Calculated properties

rhombohedral MgRh₄Zn₂Sn in R3̄m, No. 166 was studied in r²SCAN, where its (ρλ)_max (worst transport axis) equals 14.1 ×10⁻¹⁶ Ω m². Within r²SCAN, hexagonal V₄GeC₂As in P6̄m2, No. 187 is found to have a (ρλ)_max (worst transport axis) of 15.0 ×10⁻¹⁶ Ω m². Within r²SCAN, tetragonal CaGdPt₂ in P4/mmm, No. 123 is found to have a (ρλ)_max (worst transport axis) of 18.5 ×10⁻¹⁶ Ω m². orthorhombic La₃Au₄Ge₄ in Immm, No. 71 was studied in r²SCAN, where its (ρλ)_max (worst transport axis) equals 55.5 ×10⁻¹⁶ Ω m². Within r²SCAN, orthorhombic Nb₂WSi₆ in C222, No. 21 is found to have a (ρλ)_max (worst transport axis) of 35.7 ×10⁻¹⁶ Ω m². Sc4NiC2 in Cmcm was studied in r²SCAN, where its (ρλ)_max (worst transport axis) equals 37.3 ×10⁻¹⁶ Ω m² and its spin polarization of the current equals -8 %. Within r²SCAN, hexagonal LaCu₃Zn₂ in P6/mmm, No. 191 is found to have a (ρλ)_max (worst transport axis) of 16.4 ×10⁻¹⁶ Ω m². rhombohedral Co₂Ni₆Cu₃ in R3̄m, No. 166 was studied in r²SCAN, where its (ρλ)_max (worst transport axis) equals 14.0 ×10⁻¹⁶ Ω m² and its spin polarization of the current equals 36 %. Within r²SCAN, SrMg5Sn3 in Cmcm is found to have a (ρλ)_max (worst transport axis) of 222 ×10⁻¹⁶ Ω m². orthorhombic MgTi₅Pd₆ in Immm, No. 71 was studied in r²SCAN, where its (ρλ)_max (worst transport axis) equals 24.7 ×10⁻¹⁶ Ω m². Y3RuRh in P21/c was studied in r²SCAN, where its (ρλ)_max (worst transport axis) equals 45.5 ×10⁻¹⁶ Ω m². TiTa2Ru in I4/mmm was studied in r²SCAN, where its (ρλ)_max (worst transport axis) equals 24.8 ×10⁻¹⁶ Ω m². orthorhombic Y₅RuPd₂ in Pbam, No. 55 was studied in r²SCAN, where its (ρλ)_max (worst transport axis) equals 50.3 ×10⁻¹⁶ Ω m². Within r2SCAN+rVV10, monoclinic Na₃NpGe₂Te₆ in C2/m, No. 12 is found to have a (ρλ)_max (worst transport axis) of 155 ×10⁻¹⁶ Ω m² and a spin polarization of the current of 13 %. Within r²SCAN, orthorhombic La₃Zn in Immm, No. 71 is found to have a (ρλ)_max (worst transport axis) of 16.0 ×10⁻¹⁶ Ω m². tetragonal ScTiRh₆ in P4/mmm, No. 123 was studied in r²SCAN, where its (ρλ)_max (worst transport axis) equals 8.53 ×10⁻¹⁶ Ω m².